{"formula": "Ti12Ga4Sn3C8", "sg": "R3m", "xc": "PBEsol", "atomic volume [Å3/atom]": 13.8}